With r2SCAN+rVV10, we obtain for ZrF4·3H2O in P-1 an electric field gradient (EFG) V<sub>zz</sub> at zirconium nuclei of -10.8 ×10²¹ V/m², an electric field gradient asymmetry η at the zirconium nucleus of 0.22, a magnitude of the Zr quadrupole coupling constant of 45.9 MHz and a frequency of the uppermost Zr NQR line of 13.6 MHz.
With r2SCAN, we obtain for tetragonal SnAl<sub>4</sub>Ni<sub>15</sub> in P4/mmm an electric field gradient (EFG) V<sub>zz</sub> at tin nuclei of 2.74 ×10²¹ V/m² and an electric field gradient asymmetry η at the tin nucleus of 0.00.
Calculations on tetragonal Sn<sub>4</sub>Au<sub>3</sub>ScSr<sub>2</sub> in P-4m2 with r2SCAN yield an electric field gradient (EFG) V<sub>zz</sub> at strontium nuclei of 2.70 ×10²¹ V/m², an electric field gradient asymmetry η at the strontium nucleus of 0.67, a magnitude of the Sr quadrupole coupling constant of 19.9 MHz, a frequency of the uppermost Sr NQR line of 3.19 MHz, an electric field gradient (EFG) V<sub>zz</sub> at scandium nuclei of -1.29 ×10²¹ V/m² and an electric field gradient asymmetry η at the scandium nucleus of 0.00.
With r2SCAN, we obtain for monoclinic SnNbTa<sub>4</sub> in C2/m an electric field gradient (EFG) V<sub>zz</sub> at niobium nuclei of 11.9 ×10²¹ V/m², an electric field gradient asymmetry η at the niobium nucleus of 0.05, a magnitude of the Nb quadrupole coupling constant of 92.0 MHz, a frequency of the uppermost Nb NQR line of 15.3 MHz, an electric field gradient (EFG) V<sub>zz</sub> at tin nuclei of -3.39 ×10²¹ V/m² and an electric field gradient asymmetry η at the tin nucleus of 0.41.